copper monoxide (CuO) (F-43m) by DFT (r2SCAN) → maximum local magnetic moment 0.59 μ_B, magnetisation μ_0M 0.48 T, magnitude of the spin polarization at the Fermi level 61 %, energetic preference for ferromagnetism over the lowest-lying alternative ordering 28.8 meV per magnetic atom [measured: CuO (C2/c): ordered moment = 0.65 μB (for Cu)]
Ni2CrO2(BO3) (Pbam) by r2SCAN+U → maximum local magnetic moment 2.44 μ_B, magnetisation μ_0M 0.00 T, energetic preference for ferromagnetism over the lowest-lying alternative ordering -22 meV per magnetic atom
YZrCo6 (R3m) by DFT (r2SCAN) → maximum local magnetic moment 1.72 μ_B, magnetisation μ_0M 0.80 T, magnitude of the spin polarization at the Fermi level 56 %, energetic preference for ferromagnetism over the lowest-lying alternative ordering 24 meV per magnetic atom
Tb5Zn4In (P4/mmm) by DFT (r2SCAN) (remark: 4f moments left out; the magnetic order is undecided) → maximum local magnetic moment 0.07 μ_B, magnetisation μ_0M 0.00 T, magnitude of the spin polarization at the Fermi level 3 %, energetic preference for ferromagnetism over the lowest-lying alternative ordering 2 meV per magnetic atom
BiTeTi3 (P4/nmm) by DFT (r2SCAN) → maximum local magnetic moment 1.33 μ_B, magnetisation μ_0M 0.04 T, magnitude of the spin polarization at the Fermi level 8 %, energetic preference for ferromagnetism over the lowest-lying alternative ordering -61 meV per magnetic atom
Bi7Ge8TaTe20 (Cm) by r2SCAN+rVV10 → maximum local magnetic moment 1.05 μ_B, magnetisation μ_0M 0.02 T, energetic preference for ferromagnetism over the lowest-lying alternative ordering 1 meV per magnetic atom
IrMn3Nb2 (P6_3/mmc) by DFT (r2SCAN) → maximum local magnetic moment 3.07 μ_B, magnetisation μ_0M 0.00 T, magnitude of the spin polarization at the Fermi level 0.00 %, energetic preference for ferromagnetism over the lowest-lying alternative ordering -185 meV per magnetic atom
ZnNiO2 (R-3m) by hybrid DFT (HSE06) → maximum local magnetic moment 1.70 μ_B, magnetisation μ_0M 0.00 T, energetic preference for ferromagnetism over the lowest-lying alternative ordering -5 meV per magnetic atom
GdFe2GeC (Cmcm) by DFT (r2SCAN) → maximum local magnetic moment 6.97 μ_B, magnetisation μ_0M 0.00 T, magnitude of the spin polarization at the Fermi level 0.00 %, energetic preference for ferromagnetism over the lowest-lying alternative ordering -125 meV per magnetic atom
NbSe4W (Pm) by r2SCAN+rVV10 → maximum local magnetic moment 0.24 μ_B, magnetisation μ_0M 0.00 T, magnitude of the spin polarization at the Fermi level 0.00 %, energetic preference for ferromagnetism over the lowest-lying alternative ordering -7 meV per magnetic atom
Lu2CoRu3 (R-3m) by DFT (r2SCAN) → maximum local magnetic moment 1.53 μ_B, magnetisation μ_0M 0.10 T, magnitude of the spin polarization at the Fermi level 26 %, energetic preference for ferromagnetism over the lowest-lying alternative ordering 30 meV per magnetic atom
double perovskite ErMoO6Sr2 by DFT (r2SCAN) (remark: 4f moments left out; the magnetic order is undecided) → maximum local magnetic moment 0.52 μ_B, magnetisation μ_0M 0.09 T, magnitude of the spin polarization at the Fermi level 100 %, energetic preference for ferromagnetism over the lowest-lying alternative ordering 2 meV per magnetic atom